DFT results

Within HSE06 ΔSCF on r²SCAN geometries, amorphous In-Zn oxide (In:Zn = 2:1) (defect-free) (remark: such values missed their lab check; a learned potential made the glass) is found to have a ΔΔE_B(O 1s − In 3d), atom-averaged, relative to crystalline In₂O₃, mean over 8 quenched samples of -0.13 eV, a change in the average core-level binding-energy difference O 1s minus In 3d from crystalline In₂O₃, minimum among 8 quenched samples of -0.18 eV, a shift of the mean BE(O 1s) − BE(In 3d) versus crystalline In₂O₃, maximum over 8 quenched samples of -0.10 eV, a 1σ variation of the shift in mean ΔBE(O 1s − In 3d) across 8 quenched models of 0.03 eV, a ΔΔE_B(O 1s − Zn 2p), atom-averaged, relative to crystalline ZnO, mean over 8 quenched samples of -0.47 eV and a change in the average core-level binding-energy difference O 1s minus Zn 2p from crystalline ZnO, minimum among 8 quenched samples of -0.57 eV.
a-In-Ga-O (cation ratio In:Ga = 1:2) (no defects) was studied in LAK ΔSCF on r²SCAN geometries (remark: such values missed their lab check; a learned potential made the glass), where its shift of the mean BE(O 1s) − BE(In 3d) versus crystalline In₂O₃, maximum over 8 quenched samples equals 0.33 eV and its 1σ variation of the shift in mean ΔBE(O 1s − In 3d) across 8 quenched models equals 0.08 eV.